DFT results

[PET-OMat-S (machine-learned potential)] rhombohedral HgCdSTe (R3m): volume = 32 Å^3/atom
[DFT-PBEsol] orthorhombic KLa2MnO5 (Immm), parallel spins: magnetization M = 0.4 μ_B/atom
[DFT-HSE06] PdIrSi2 (P4mm): volume = 14 Å^3/atom
[DFT-PBEsol] Au2WSe (R-3m): Debye temperature from elastic constants = 168.9 K
[DFT-r2SCAN] LuGa3 (Pm-3m), on the lattice of UGa3: near-Fermi-level density of states (DOS, window half-width ≈ 0.4 eV) = 0.389 states/eV per atom, maximum zone-centre vibrational frequency of the computational cell = 173.8 cm^-1
[r2SCAN+D3(BJ)] C2H12Ga2N2 (P21/c), at 1 GPa (remark: doubtful): conduction-band effective mass = 1.56 m_e
[OFR2] cubic LaCo2 (Fd-3m), FM state: near-Fermi-level density of states (DOS, window half-width ≈ 0.2 eV) = 0.799 states/eV per atom, max. atomic spin moment ms = 0.778 Bohr magnetons
[PBEsol+DMFT] rhombohedral Sn2MnTe4 (R-3m): calculated Eg = 0.0 eV
[DFT-PBEsol] Mg4LaAl3 (P4/mmm), -1% biaxial strain in the (100) plane: calculated Eg = 0.0 eV
[DFT-PBEsol] tetragonal Co2PtPd (P4/mmm), uniaxial strain ∥ [001]: +0.5%: near-Fermi-level density of states (DOS, window half-width ≈ 0.2 eV) = 1.156 states/eV per atom, spin polarisation in the vicinity of the Fermi level = -69.90 %, max. atomic spin moment ms = 1.887 Bohr magnetons, μ_orb of the most magnetic element = 0.100 Bohr magnetons, stress along the uniaxial loading direction (positive for tension) = 1.090 GPa
[DFT-r2SCAN] LaRuRhPt3 (Imma): calculated Eg = 0.0 eV
[DFT-r2SCAN] tetragonal Mn2V3Pt2Ni3 (P4/mmm) (remark: doubtful): lowest q = 0 optical phonon frequency ν_opt (minus sign if imaginary) = 52.20 cm^-1
[PBEsol+DMFT] Fe3Al (I4/mmm), -1% biaxial strain in the (001) plane: maximum dynamically screened moment of a d shell in the paramagnetic state = 2.192 Bohr magnetons, largest instantaneous d-shell moment m_inst = 2.525 Bohr magnetons
[CAM-B3LYP] monoclinic Pt5PdS12 (C2/m), uniaxial strain ∥ [100]: +0.8%: calculated Eg = 3.6 eV
[DFT-PBEsol] cubic BiTe (F-43m) (remark: doubtful): near-Fermi-level density of states (DOS, window half-width ≈ 0.2 eV) = 0.817 states/eV per atom, average vF = 6.263 10⁵ m/s
[HSE06@PBE] hexagonal Zn4InAlO7 (P6_3/mmc), uniaxial ε_[1-100] = -2.4%, ε⊥ = 0: calculated minimum direct band gap = 3.116 eV
[MACE-MPA-0 (machine-learned potential)] monoclinic IrCo2AgAl4 (C2): volume = 13 Å^3/atom
[DFT-r2SCAN] monoclinic CsVAs2O7 (C2): formation energy from the elements = -1.8 eV/atom
[DFT-r2SCAN] orthorhombic SrMg2Hg6 (Immm), biaxially strained by +1.2% in the (001) plane: largest Hg–ligand distance in the first coordination shell = 3.919 angstrom, strain perpendicular to the (001) plane = -0.941 %
[DFT-r2SCAN] Ti2Fe2Rh2AlGa (P-4m2): crystal density = 8.127 g cm⁻³, mean nearest-neighbor separation = 2.563 angstrom, unit-cell parameter a = 4.192 angstrom, c-axis length = 5.930 angstrom, Rh-site bond length averaged over the 8 nearest neighbours = 2.567 angstrom
[r2SCAN+D3(BJ)] triclinic C14H4Se12 (P-1), fixed C14H4S12 cell: conduction-band effective mass = 1.74 m_e
[r2SCAN+rVV10] NiTa2Cl12 (P-1): formation energy from the elements = -1.5 eV/atom
[vdW-DF2] Hf4SnBN4 (I4/m): formation energy from the elements = -1.1 eV/atom
[SOGGA] cubic Cr3As (Pm-3n): volume = 11 Å^3/atom